a Ga vacancy near the interface of pseudomorphic Al0.25Ga0.75N on GaN(0001), 4.2 Å into the GaN from interface 2, the N face, (000-1), of GaN against Al0.25Ga0.75N, at a site bonded to 4 N, Fermi level at the VBM of GaN, against α-Ga / HSE06 hybrid DFT (remark: one site in one model; a hybrid's energy for a metal is a doubtful reference; not checked against measurements) / ΔHf (q = 0): 7.86 eV / ΔHf (q = -1): 9.25 eV / ΔHf (q = -2): 11.06 eV / ΔHf (q = -3): 13.29 eV
CH3O adsorbate on Rh(111) precovered with acetylacetonate (acac) at an areal density of 1.3 nm⁻², 1.57 nm² cell, acac: acetylacetonate / optB88-vdW//rev-vdW-DF2 (remark: the same calculation in rev-vdW-DF2 missed its lab check on clean surfaces) / formation energy relative to CH4(g), H2O(g) and H2(g): 0.73 eV
Co(CH3CH(CH3)NC(CH2)NCH(CH3)CH3)(iPr-amd) adsorbed on Co/Si-terminated CoSi2(110), iPr-amd: N,N'-diisopropylacetamidinate / RPBE//rev-vdW-DF2 (remark: the same calculation in rev-vdW-DF2 missed its lab check) / ΔE_form (ref. Co(s), CH4(g), NH3(g), H2(g)): 19.35 eV
Mo(CH3NCH2)* on Si-terminated Mo3Si(110) precovered with 17.7 Si*/nm², periodic surface cell of 1.35 square nanometres / r²SCAN+rVV10//rev-vdW-DF2 (remark: the same calculation in rev-vdW-DF2 missed its lab check on clean surfaces; the surface itself rearranges; the search may have missed a lower arrangement of the layer) / ΔE_form (ref. Mo(s), CH4(g), NH3(g), H2(g)): 1.78 eV / change in adsorbate binding energy from the clean surface (positive = weakened, negative = strengthened): -0.72 eV
Ni(CH3N(CH3)CH2CHN(CH3)CH3)Cl2 adsorbed on Ni/Si-terminated NiSi(010) (axes b < a < c) / r²SCAN+rVV10//rev-vdW-DF2 (remark: the same calculation in rev-vdW-DF2 missed its lab check; some starts fell apart, so it may be short-lived) / formation energy referenced to solid Ni and gas-phase CH4, NH3, HCl and H2: 2.65 eV
near-interface Si vacancy at nitrided SiO2 on the polar faces of 4H-SiC, 1.3 Å into the 4H-SiC from interface 2, the C face, (000-1), of 4H-SiC against nitrided SiO2, at a site bonded to 2 C + 2 N, Fermi level at the VBM of 4H-SiC, against Si / HSE06 hybrid DFT (remark: one site in one model; not checked against measurements) / ΔHf (q = -3): 13.44 eV / ΔHf (q = -4): 17.65 eV
CH3C(CH2)NCHCHN adsorbed on the Al-terminated NiAl(100) surface / optB88-vdW//rev-vdW-DF2 (remark: the same calculation in rev-vdW-DF2 missed its lab check) / formation energy relative to CH4(g), NH3(g) and H2(g): 2.83 eV
interstitial O near the interface of orthorhombic Hf0.5Zr0.5O2(100) on amorphous SiO2, 1.0 Å into the amorphous SiO2 from interface 2, bonded to 1 O at charge +2, bonded to 1 Hf + 1 Si at charge -2, Fermi level at the VBM of orthorhombic Hf0.5Zr0.5O2, against O2 molecules / r2SCAN meta-GGA (remark: one site in one model; includes a wider rearrangement of the stack; not checked against measurements) / ΔHf (q = +1): -1.15 eV
Al2O3/Si(001) interface with a nearby oxygen vacancy, 6.7 Å into the amorphous Al2O3 from interface 2, the lower (001) face of Si against Al2O3, at a site bonded to 3 Al, Fermi level at the VBM of Si, against O2 molecules / HSE06 hybrid DFT (remark: one site in one model; a lower structure may be missing; not checked against measurements) / ΔHf (q = +2): 4.63 eV
interstitial C defect in the near-interface region of model 2 of the SiO2/Si(001) stack, 1.3 Å into the Si from interface 1, bonded to 3 Si at charge +1, bonded to 3 Si at charge -2, Fermi level at the VBM of Si, against graphite / HISS (remark: one site in one model; not checked against measurements) / ΔHf (q = 0): 2.26 eV / ΔHf (q = -1): 4.04 eV
HCO* on Al-terminated D0₂₃ (tI16) ZrAl3(110) / r²SCAN+rVV10//rev-vdW-DF2 (remark: the same calculation in rev-vdW-DF2 missed its lab check) / formation energy relative to CH4(g), H2O(g) and H2(g): 1.38 eV
interstitial F in amorphous In2O3, at a site where it rests at charge -1 as a fluoride ion, with F bonded to In at 2.30 Å, In at 2.33 Å, In at 2.35 Å, Fermi level at the conduction band minimum, against ½F2 / HSE06 hybrid DFT (remark: a learned potential made the glass; not checked against measurements; one site in one model) / charged-state formation energy (q = -1): -2.58 eV
cyclo[CH2CHCHCHCHCH] on O-precovered Ru(10-15) (11.8 O per nm²), periodic surface cell of 1.35 square nanometres / RPBE//rev-vdW-DF2 (remark: the same calculation in rev-vdW-DF2 missed its lab check on clean surfaces; an adsorbed state may be short-lived; the search may have missed a lower arrangement of the layer) / formation energy referenced to gas-phase CH4 and H2: 8.16 eV / change in adsorbate binding energy from the clean surface (positive = weakened, negative = strengthened): 2.28 eV
COOH(ads) on CH2CHCH2-precovered Ir(111) with a CH2CHCH2 areal density of 2.9 × 10^14 cm⁻², periodic surface cell of 1.03 square nanometres / r²SCAN+rVV10//rev-vdW-DF2 (remark: the same calculation in rev-vdW-DF2 missed its lab check on clean surfaces) / formation energy relative to H2O(g), CH4(g) and H2(g): 1.05 eV / change in adsorbate binding energy from the clean surface (positive = weakened, negative = strengthened): 0.00 eV
oxygen interstitial (O_i) in a-InGaZnO4 quenched at a rate of 270 K/ps, at a site where it rests at charge 0 as a peroxide ion, with O bonded to In at 2.15 Å, In at 2.21 Å, Zn at 2.36 Å, and O bonded to Zn at 1.99 Å, Zn at 2.12 Å, Fermi level at the conduction band minimum, against ½O2 / HISS (remark: a learned potential made the glass; not checked against measurements, and a related check on crystals missed; a single hole may be bound too weakly; one site in one model; a lower form of another sort isn't counted) / charged-state formation energy (q = -1): 0.13 eV
Al(C2H5)I adsorbed on Al/Cu-terminated θ-CuAl2(101) / rev-vdW-DF2 (remark: this method missed its lab check) / ΔE_form (ref. Al(s), CH4(g), HI(g), H2(g)): -0.71 eV
V_N near the a-Al2O3/a-Si3N4 interface, 3.1 Å deep in amorphous Si3N4 measured from interface 2, site bonded to 3 Si atoms, Fermi level at its own VBM, N2 molecules as reservoir / HISS (remark: one site in one model; not converged with the cell's size; not checked against measurements) / ΔHf (q = +1): 0.85 eV
interstitial H near the interface of SiO2 on GaN(1-100), 4.6 Å into the amorphous SiO2 from interface 1, bonded to 1 O at charge +1, bonded to 1 Si at charge -1, Fermi level at the VBM of GaN, against H2 molecules / r2SCAN meta-GGA (remark: one site in one model; its depth differs with its charge; not checked against measurements) / ΔHf (q = +1): -1.56 eV / ΔHf (q = -1): 4.29 eV
N(CH3)2* on Si-terminated TaSi2(10-12) precovered with 11.8 Si*/nm², periodic surface cell of 1.53 square nanometres / r²SCAN+rVV10//rev-vdW-DF2 (remark: the same calculation in rev-vdW-DF2 missed its lab check on clean surfaces) / formation energy relative to CH4(g), NH3(g) and H2(g): 0.89 eV / change in adsorbate binding energy from the clean surface (positive = weakened, negative = strengthened): 0.16 eV
interstitial O near the HfO2/Si(001) interface, 0.6 Å into the Si from interface 1, the upper (001) face of Si against HfO2, bonded to 2 Si at charge 0, bonded to 1 Hf + 1 Si at charge -2, Fermi level at the VBM of Si, against O2 molecules / r2SCAN meta-GGA (remark: one site in one model; not converged with the cell's size; not checked against measurements) / ΔHf (q = 0): -4.43 eV
adsorbed C2H5 on Mo(110) with preadsorbed I at 5.3 atoms/nm², periodic surface cell of 1.12 square nanometres / optB88-vdW//rev-vdW-DF2 (remark: the same calculation in rev-vdW-DF2 missed its lab check on clean surfaces) / formation energy referenced to gas-phase CH4 and H2: 1.31 eV / change in adsorbate binding energy from the clean surface (positive = weakened, negative = strengthened): 0.82 eV
SiH3SiHSiH3 adsorbate on a tetragonal MoSi2(112) slab with Si termination and a pre-existing F adlayer of 14.5 atoms nm⁻², periodic surface cell of 1.24 square nanometres / rev-vdW-DF2 (remark: this method missed its lab check on clean surfaces; the surface itself rearranges; the layer rearranges into a higher form than its reference, and a lower one may exist; the layer has a lower arrangement that the search missed; may include a further rebuilding of the surface) / formation energy referenced to gas-phase SiH4 and H2: 0.26 eV / change in adsorbate binding energy from the clean surface (positive = weakened, negative = strengthened): 1.34 eV
a-In-Ga-Zn-O (In:Ga:Zn = 3:2:1) containing an O_i defect, at a site where it rests at charge 0 as a peroxide ion, with O bonded to Ga at 1.89 Å, Ga at 2.06 Å, and O bonded to Ga at 2.08 Å, In at 2.15 Å, In at 2.34 Å, Fermi level at the conduction band minimum, against ½O2 / HSE06 hybrid DFT (remark: a learned potential made the glass; not checked against measurements, and a related check on crystals missed; one site in one model) / charged-state formation energy (q = -2): -0.86 eV
Ga on As's site near the interface of Al2O3 on cation-terminated In0.5Ga0.5As(001), 4.7 Å into the In0.5Ga0.5As from interface 2, the lower cation-terminated (001) face of In0.5Ga0.5As against Al2O3, at a site bonded to 2 Ga + 2 In, Fermi level at the VBM of In0.5Ga0.5As, against α-Ga and grey As / HSE06 hybrid DFT (remark: one site in one model; a hybrid's energy for a metal is a doubtful reference; not checked against measurements) / ΔHf (q = +1): 2.23 eV / ΔHf (q = -1): 2.60 eV / ΔHf (q = -2): 3.33 eV